Compound, Case, Method, Remark, Result
"Mo(110), with half a layer of O in threefold hollows (2×1)", "N atom (bonded to C and N, and to Mo of the surface) of intact adsorbed 1,2,4-triazole, coverage 0.89 per nm²", PBEsol ΔSCF on r2SCAN+rVV10 geometries, "its lab check passed, but had no case like this", "N 1s BE (vs. E_F, one-point calibration to experiment) 400.36 eV"
a-Si₃N₄ surface at coverages of 4.3 nm⁻² for NH₂ and 4.3 nm⁻² for NH, "surface N atom (bonded to 2 H and Si, and to Si of the adsorbate; 0.8 Å below the adsorbate-free surface's top heavy atom) beside intact adsorbed SiHCl3, θ = 0.86 nm⁻²", HSE06 ΔSCF on r2SCAN+rVV10 geometries, "its lab check passed, but had no case like this; one small patch, and a learned potential made the glass; the surface is metastable, as it has a lower form", "N 1s binding energy (referenced to the vacuum level of the adsorbate-free surface, calibrated to one measured line) 403.54 eV; ΔE_B(N 1s) relative to the substrate line 2.47 eV"
"dried amorphous SiO2, with strained, exposed Si and 1.4 free OH per nm²", "N atom (in C6H18MoN3; bonded to 2 C and Mo; one of 3 alike) of reacted Mo(NMe2)4 (split into C6H18MoN3 (on O) and C2H6N (on Si)), coverage 0.69 per nm²", PBEsol ΔSCF on r2SCAN+rVV10 geometries, "its lab check passed, but had no case like this; one small patch, and a learned potential made the glass; the surface is metastable, as it has a lower form; other products may be lower", "N 1s binding energy (referenced to the vacuum level of the adsorbate-free surface, calibrated to one measured line) 403.52 eV"
AlN (101̄0) face with all top aluminum sites singly occupied by NH₂ and all top nitrogen sites singly occupied by hydrogen, "surface N atom (bonded to 2 H and Al, and to Al of the adsorbate; donating 2 H bonds to N; level with the adsorbate-free surface's top heavy atom; one of 2 alike) beside the adsorbed product of the step N-H* + AlBr3 → N-AlBr2* + HBr, θ = 1.08 nm⁻²", PBEsol ΔSCF on r2SCAN+rVV10 geometries, "its lab check passed, but had no case like this; the product may have lower forms", "N 1s binding energy (referenced to the vacuum level of the adsorbate-free surface, calibrated to one measured line) 402.32 eV; ΔE_B(N 1s) relative to the substrate line 1.38 eV"